Q: What does RPBE on rescaled r2SCAN geometries give for cleavage on the (01-12) plane of TaN in P-6m2 (WC-type structure, cut between atomic planes 0.42 Å apart, with N outermost on one side and Ta on the other) (remark: not checked against measurements)?
A: The relaxed W_sep (1×1 cell, total for the two surfaces) is 5.42 J m⁻², the rigid W_sep (both faces together, unrelaxed) is 7.37 J m⁻² and the peak cohesive stress in unrelaxed cleavage, approximated by the stress at r2SCAN's peak-stress opening is 62.5 GPa.

Task: estimate the HSE06 on r2SCAN geometries result for a Zn atom (bonded to 4 O; 2.08 Å from the defect) at an O vacancy (charge 0; the missing O was bonded to 1 Ga and 2 Zn; nearest metals Ga at 1.4 Å, Zn at 1.5 Å, Zn at 2.1 Å, Zn at 3.1 Å and In at 3.5 Å) in amorphous InGaZnO_x (In/Ga/Zn molar ratio 2/1/3) (remark: such values missed their lab check; a learned potential made the glass).
Answer: ⁶⁷Zn quadrupolar coupling constant C_Q 14.9 MHz

Q: What does rev-vdW-DF2 give for the acac-release step BH2OC(CH3)(CHC(CH3)(O))* ⟶ acac* + BH2* at the Ir(100) surface (acac: acetylacetonate) (remark: the barrier may be far too high, as the path may not begin at the reactant's lowest pose; a reactant or product has no intact minimum; further bonds break past the saddle)?
A: The breaking B-O bond distance at the TS is 2.09 Å, the TS imaginary mode frequency with a frozen slab (absolute value) is 308 cm^-1, the net Bader charge of the adsorbate at the transition state is -0.35 e and the zero-point vibrational energy correction to the forward reaction barrier is -0.08 eV.

Task: estimate the PBEsol ΔSCF on r2SCAN+rVV10 geometries result for a C atom (in C6H7; bonded to H and 2 C, and to Ru of the surface; one of 4 alike) of reacted Pt(MeCp)Me3 (split into C2H6Pt (on Ru), C6H7 (on Ru) and CH3 (on Ru)) on bare Ru(0001) slab (adsorption density 0.99 nm⁻²) (remark: not checked against measurements; other products may be lower).
Answer: core-level C 1s binding-energy shift (relative to C bonded to H, 2 C and Pt in gaseous Pt(MeCp)Me3, a mean over 4 such atoms, after adding the adsorbate-free surface's work function) -0.93 eV

Task: estimate the B3LYP-D4/C-PCM result for the first intermediate in the aqueous oxidation of the Ge-Si bond of Ge(OH)3-SiH3 (a cluster model of SiGe) by H2O2 with F⁻ (3 further explicit waters, etchant at 1 mol/L, its parts already together, multistep oxidation; at this point: with the bond whole).
Answer: internuclear distance of the scissile Ge–Si bond to the leaving group 2.429 Å

Task: estimate the transition-state theory with Eckart tunneling on PW6B95-D3(BJ)//ωB97X-D3(BJ) result for the metathesis reaction Ir(CH2CHCH2)(CO)3(g) + SiH3N(CH3)2(g) → Ir(N(CH3)2)(CO)3(g) + SiH3CH2CHCH2(g) (remark: not checked against measurements; a far lower saddle may exist).
Answer: log10 of the high-pressure-limit rate constant (cm³ molecule⁻¹ s⁻¹) at 100 °C -33.7, log10 of the high-pressure-limit rate constant (cm³ molecule⁻¹ s⁻¹) at 200 °C -30.2, log10 of the high-pressure-limit rate constant (cm³ molecule⁻¹ s⁻¹) at 300 °C -27.9 and log10 of the high-pressure-limit rate constant (cm³ molecule⁻¹ s⁻¹) at 400 °C -26.2

Task: estimate the B2GP-PLYP-D3(BJ)//ωB97X-D3(BJ) result for gaseous NbF5(NCMe) (name: (acetonitrile)pentafluoroniobium) (remark: not checked against measurements; an electronic state is unsure).
Answer: vertical ionisation energy (VIE) 13.90 eV

Task: estimate the LAK result for CaCuSn in Imm2 (r2SCAN structure, axes a < c < b).
Answer: product of bulk resistivity and electron mean free path for current along a, with constant mean free path 16.2 ×10⁻¹⁶ Ω m², ρλ along the b axis at constant λ 41.8 ×10⁻¹⁶ Ω m², resistivity–mean free path product for transport along c, constant-λ approximation 38.3 ×10⁻¹⁶ Ω m² and constant-mean-free-path ρλ (harmonic mean over the three principal axes) 26.8 ×10⁻¹⁶ Ω m²

Task: estimate the RPBE on rescaled r2SCAN geometries result for P trapped at a vacancy of Al in Ti2AlC in P63/mmc (P next to 6 Ti and 6 Al, including the vacancy's formation, P taken from P2 gas, removed Al referred to the pure element) (remark: not checked against measurements).
Answer: heat of solution without zero-point correction -1.30 eV and ZPE-corrected solution energy (ZPE from r2SCAN) -1.29 eV

Q: What does GGA-PBEsol give for the band of the C-H stretch of CH bonded to two C and Mg (5 modes per cell) at the reacting site after the step O-SiMe3* + MgCp2 → O-Mg(C5H5)* + Si(C5H5)Me3 (earlier: SiMe3(NMe2) binds at O-H and loses NMe2 as HNMe2) on low-cristobalite SiO2(101) (single-silanol coverage: 4.9 nm⁻²) (simulation cell of 1.6 nm²) (remark: not checked against measurements; the product may have lower forms)?
A: The infrared intensity per cell for polarization perpendicular to the surface is 0.8 km/mol.

Task: estimate the r2SCAN meta-GGA result for Si on Hf's site near the interface of orthorhombic Hf0.5Zr0.5O2(100) on amorphous SiO2 (6.3 Å into the orthorhombic Hf0.5Zr0.5O2 from interface 1, at a site bonded to 7 O) (remark: one site in one model; a metastable level in HSE06; involves a charge at which the stack's own anions bond to each other; the same calculation in HSE06 missed its lab check).
Answer: CTL (+2/+1) relative to the o-Hf0.5Zr0.5O2 VBM 0.35 eV

Task: estimate the r2SCAN meta-GGA result for an O atom (bonded to 2 In and 1 Ga; 2.94 Å from the defect) at an O vacancy holding two H (charge +2; as one H on metal and a hydroxyl; the missing O was bonded to 2 In and 2 Ga; nearest metals Ga at 1.9 Å, Ga at 2.4 Å, In at 2.5 Å, In at 3.0 Å and In at 3.4 Å) in amorphous InGaZnO_x (In/Ga/Zn molar ratio 2/3/1) (remark: such values missed their lab check; a learned potential made the glass).
Answer: ¹⁷O quadrupole coupling constant (C_Q) 4.98 MHz and electric-field-gradient (EFG) asymmetry η 0.07

Task: estimate the dielectric-dependent range-separated hybrid r2SCAN result for Sb_Se point defect in a free-standing Cairo-pentagonal PdSe2 monolayer (remark: such values missed their lab check).
Answer: transition level ε(+1/0) measured from the VBM 0.28 eV, transition level ε(+1/0) measured down from the CBM 2.53 eV, ε(+1/0) vs. vacuum -6.02 eV, transition level ε(0/−1) measured from the VBM 1.53 eV, transition level ε(0/−1) measured down from the CBM 1.27 eV and ε(0/-1) vs. vacuum -4.77 eV

Q: What does ωB97M-V/C-PCM//B3LYP-D4 give for the aqueous cleavage of the Si-As bond of SiH2(OH)-AsH2 (a cluster model of arsenic-doped silicon) by OH⁻ with N(CH3)4⁺ (3 further explicit waters, etchant at 1 mol/L, its parts already together, associative path) (remark: this method missed its lab check; in ωB97M-V/SMD it lies below a neighboring minimum, so is no barrier from that side)?
A: The ΔG(isolated reactants → transition state 2) for cleavage of the Si–As bond at 25 °C is -32.0 kJ/mol.

Task: estimate the r2SCAN+rVV10//rev-vdW-DF2 result for NH3* dissociation to NH2* + H* on the Ru/Si termination of CsCl-type RuSi(110), Si-precovered at 10.3 nm⁻² (A = 0.97 nm²) (remark: the same calculation in rev-vdW-DF2 missed its lab check on clean surfaces' barriers).
Answer: activation barrier relative to the adsorbed reactant 0.30 eV, reverse activation energy relative to the separately adsorbed products 0.74 eV, TS energy vs. gas-phase reactant -0.51 eV and ΔEa,app (covered − clean), with gas-phase reference states -1.03 eV

Q: What does r2SCAN+rVV10 give for polar orthorhombic HfO2 (space group 29) with cation-site Y at 12.5% and compensating O vacancies on 3.12% of the O sublattice (0% biaxial strain relative to the polar phase's (111) plane, lowest-energy orientation for this phase, one Hf28Y4O62 SQS cell)?
A: The average effective coordination number of Y is 6.8, the average bond length lav of Y is 2.286 Å, the average effective coordination number of Hf is 6.5, the average bond length lav of Hf is 2.125 Å, the average effective coordination number of O is 3.4 and the average bond length lav of O is 2.138 Å.

Task: estimate the GGA-PBEsol result for centrosymmetric orthorhombic (Pbcn) Hf0.5Zr0.5O2 with Sc dopants on 12.5% and Mo dopants on 6.25% of the metal sites (cell and ions relaxed to zero stress, single Hf13Zr13Sc4Mo2O64 SQS cell) (remark: not checked against measurements).
Answer: ΔE vs. Pca2_1 50.2 meV per formula unit

Task: estimate the r2SCAN meta-GGA result for an In atom (bonded to 6 O at 2.04 to 2.33 Å) in amorphous InGaZnO_x (In/Ga/Zn molar ratio 3/1/1) (defect-free, melt-quenched sample 5) (remark: such values missed their lab check, which had only other elements; a learned potential made the glass).
Answer: ¹¹⁵In quadrupolar coupling constant C_Q 189 MHz and electric-field-gradient (EFG) asymmetry η 0.21

Task: estimate the r2SCAN+rVV10 result for cation–anion codoped Pca2₁ ZrO2 (Y on 6.25% of cation sites, Cl on 3.12% of anion sites) (no applied stress, one quasirandom Zr30Y2O62Cl2 supercell, single-domain homogeneous reversal by way of the T phase (P4_2/nmc)).
Answer: transition-state cell volume normalized per cation site 34.93 Å³ and calculated band-gap energy (at the transition state) 4.11 eV

Task: estimate the LC-ωPBE-D3(BJ)/SMD//B3LYP-D4 result for the reaction of the SiO2 model cluster Si(OSiH3)3-OSiH3 with OH⁻ and N(CH3)4⁺ in water that breaks the Si–O bond (1 M pre-complexed etchant, +3 explicit H2O, associative route) (remark: this method missed its lab check).
Answer: Gibbs free energy barrier at 25 °C (largest rise from the reactants or any preceding minimum) 53.2 kJ/mol and common logarithm of the transition-state theory (TST) rate per bond per second with 1 molar pre-associated etchant at 25 °C 3.5

Task: estimate the r2SCAN+rVV10 result for cation–anion codoped Pca2₁ ZrO2 (Y on 6.25% of cation sites, H on 3.12% of anion sites) (no applied stress, one quasirandom Zr30Y2O62H2 supercell, single-domain homogeneous reversal by way of the T phase (P4_2/nmc)) (remark: this method missed its lab check; real films switch at far lower fields).
Answer: intrinsic Ec from the steepest slope of the path (forward) 8.7 MV/cm and theoretical intrinsic coercivity from the steepest slope of the polarization-reversal path, backward 7.5 MV/cm

Task: estimate the HSE06 on r2SCAN geometries result for a Zn atom (bonded to 5 O at 2.01 to 2.38 Å) in amorphous InGaZnO_x (In/Ga/Zn molar ratio 5/1/6) (defect-free, melt-quenched sample 6) (remark: such values missed their lab check; a learned potential made the glass; the sign means little, as η is near 1).
Answer: ⁶⁷Zn quadrupolar coupling constant C_Q -23.3 MHz

Q: What does r2SCAN molecular dynamics give for the recoil ejection of AlCl from the surface of Cl/Al(110) at a coverage of 4.4 atoms/nm² (kick along the outward normal to the group fragment of 1 Al and 1 Cl as a whole with ligands that it shared with its neighbours, which has 7 Al-Al, 1 Al-Cl and 1 Cl-Al bonds to the surface and whose Al lies 2.12 Å below the highest atom, 0.90 nm² cell at 0 K, one trajectory after a recoil of 3.208 eV)?
A: The ΔE_pot at 186.82 fs is 2.29 eV and the ΔE_pot at 241.36 fs is 2.57 eV.

Q: What does PBEsol on r2SCAN geometries give for In incorporated on the Al sublattice in Mo3Al in Pm-3n (Δμi ≤ 0 and vacancy E_f ≥ 0 as the only bounds on the rich limits, no limits from other compounds) (remark: not checked against measurements)?
A: The solution energy of In under Mo-rich conditions, relative to bulk In is 0.65 eV and the solution energy of In under Al-rich conditions, relative to bulk In is 1.60 eV.

Task: estimate the r2SCAN with HSE06 band edges result for Gd incorporated on the Nb sublattice in ferroelectric LN in R3c (remark: the host's gap is unsure; the carriers probably lie mostly on the host's atoms; 4f levels left out).
Answer: transition level ε(+4/+2) measured from the VBM 1.19 eV, transition level ε(+4/+2) measured down from the CBM 3.84 eV, transition level ε(+2/−2) measured from the VBM 1.34 eV and transition level ε(+2/−2) measured down from the CBM 3.69 eV

Task: estimate the r2SCAN meta-GGA result for Mg on Ta's site in amorphous Ta39Al14N47 (mean over sites) (remark: not checked against measurements; a learned potential made the glass; other atoms move most in some hops; sites were chosen for an easy hop of the host's atom).
Answer: energy barrier for hopping into an adjacent Ta vacancy 0.43 eV and vacancy-assisted diffusion activation energy measured from the Ta self-diffusion value (difference of migration barriers, less the binding to the vacancy) -1.02 eV

Task: estimate the optB88-vdW//rev-vdW-DF2 result for the reaction HCOOH* → HCO* + OH* on Mo(110) precovered with 2.3 (Cp) per nm² (A = 1.75 nm²) (remark: not checked against measurements).
Answer: energy change of the surface reaction, each species adsorbed on its own -1.29 eV

Task: estimate the HISS result for interstitial H in amorphous In-Ga-Zn oxide (In:Ga:Zn = 3:2:1) (Fermi level at the conduction band minimum, against ½H2) (remark: a learned potential made the glass; the activation energy is too high, to judge by measurements).
Answer: standard deviation among samples of the sum E_f(most stable site) + long-range Em, charge +1 0.09 eV

Task: estimate the B3LYP-D4/C-PCM with no outer waters result for [Ce(H3SiO4)2(H2O)6]⁺(aq) (square antiprismatic, doublet, ligand bound by 2 O, protonated at O ×6; ligand, in any protonation state: silicate).
Answer: r(O–H) for the most positive H 0.969 Å, zero-point vibrational energy 623.3 kJ/mol and number of atoms directly bonded to the cerium atom 8

Q: What does rev-vdW-DF2 give for the reaction CH3CH(CH3)NH2* → CH3CH(CH3)NH* + H* on Al-terminated NiAl(100)?
A: The breaking N-H bond distance at the TS is 1.54 Å, the TS imaginary mode frequency with a frozen slab (absolute value) is 1244 cm^-1, the net Bader charge of the adsorbate at the transition state is -0.92 e and the zero-point vibrational energy correction to the forward reaction barrier is -0.24 eV.

Q: What does rev-vdW-DF2 with spin-orbit coupling give for a bilayer of H-MoSTe (S-Mo-Te from the bottom) on H-MoSTe (Te-Mo-S from the bottom) in AbA BcB stacking (atomic planes listed from the bottom, A/B/C for anions and a/b/c for cations) (remark: not checked against measurements)?
A: The energy difference between the two topmost valence bands at K is 90 meV and the difference in mean electrostatic potential at the atomic sites (upper layer minus lower) is -89.2 mV.

Q: What does rev-vdW-DF2//r2SCAN+rVV10 give for the reaction B(C2H5)3(g) + NH2* → NH(B(C2H5)2)* + C2H6(g) (exchange with a surface group; the two bonds swap partners) at a surface Ga atom on H-terminated GaN(0001) apart from the reaction site (0.75 ML H coverage, H on an adjacent Ga, 1.05 nm² surface cell) (remark: not checked against measurements; the surface rearranged as it relaxed)?
A: The adsorption energy prior to reaction, negative for binding is -0.98 eV, the reaction energy after desorption of the gaseous product, relative to the separated reactants is -0.90 eV, the E(adsorbed products) − E(separated reactants), before desorption is -1.32 eV and the desorption energy of the gas-phase product is 0.42 eV.